Simulation summary

When the RbTmO<sub>2</sub> (11-20) surface (R-3m, #166) (d<sub>slab</sub> = 3.4 Å) is calculated with hybrid DFT (HSE06) (remark: doubtful), the electron affinity is 1.2 eV.
We ran HSE03 on the (100) surface of HgZn4Te5 (Imm2) (6.5 Å film) and found that its electron affinity is 3.4 eV.
We ran MS0 on the SiO<sub>2</sub> (0 0 1) surface (P2<sub>1</sub>/c, #14) (d<sub>slab</sub> = 12.3 Å) and found that its electron affinity is 2.2 eV. In experiments on SiO2 (phase not stated), the electron affinity is 0.9 eV.
When the SrTiF<sub>6</sub> (11-20) surface (R-3m, #166) (d<sub>slab</sub> = 3.6 Å) is calculated with DFT (r2SCAN), the electron affinity is 4.4 eV.
When the (11-20) surface of TlBr (P63/mmc) (11.2 Å film) is calculated with DFT (r2SCAN), the electron affinity is 2.9 eV.
We ran DFT (LDA) on the InAl<sub>2</sub>NP<sub>2</sub> (1 0 0) surface (Imm2, #44) (d<sub>slab</sub> = 3.8 Å) and found that its electron affinity is 3.7 eV.
When the ordered Sn<sub>0.8</sub>Ge<sub>0.2</sub>Te (11-20) surface (R-3m, #166) (d<sub>slab</sub> = 4.4 Å) is calculated with mBEEF, the electron affinity is 4.0 eV.
When a 2D form of InAlSe<sub>3</sub> is calculated with hybrid DFT (HSE06) (remark: doubtful), the electron affinity is 4.9 eV.